formula & system & theory & remark & result \\
\hline
AlN(10-10), with one OH on each top Al and one H on each top N & F atom (bonded to W, and to Al of the surface; accepting an H bond from N) of intact adsorbed WF6, coverage 1.08 per nm² & r2SCAN+rVV10 & the surface is metastable, as it has a lower form; partly dissociated, with a bond stretched by over 18%; at best metastable, as a reacted form is lower; a bond of the surface opens & interatomic distance between bonded F and W atoms 2.19 Å; adsorbate–substrate bond distance d(F–Al) 1.80 Å; H···A hydrogen-bond length (accepted from N) 2.10 Å; height h above the top non-H atom of the adsorbate-free slab -0.1 Å \\
uncovered (111) face of In$_2$O$_3$ in its bixbyite form & F atom (in F5W; bonded to W, and to In of the surface; one of 2 alike) of reacted WF6 (split into F5W (on In and O) and F (on In)), adsorbed at a surface density of 0.56 × 10¹⁴ per cm² & r2SCAN+rVV10 & other products may be lower & interatomic distance between bonded F and W atoms 1.95 Å; adsorbate–substrate bond distance d(F–In) 2.30 Å; height h above the top non-H atom of the adsorbate-free slab 1.0 Å \\